Simulation summary

PBEsol run on orthorhombic FeCo5Ni12 in Cmmm finished: longitudinal speed of sound in a polycrystal = 6.449 km/s, transverse speed of sound in a polycrystal = 3.543 km/s, elastic Debye temperature = 538.0 K
r2SCAN run on half-Heusler TaCoSn, Al replacing Sn (AlSn), 1 in 8 finished: substitution energy = 0.52 eV
r2SCAN run on tetragonal La4RhPd(101) in P4/mcc, 4.7 Å film finished: density of states within about 0.2 eV of the Fermi level = 0.983 states/eV per atom
PET-OMAD-S (machine-learned potential) run on tetragonal YTiNbIr2 in I-4m2 finished: volume = 19.4 Å³ per atom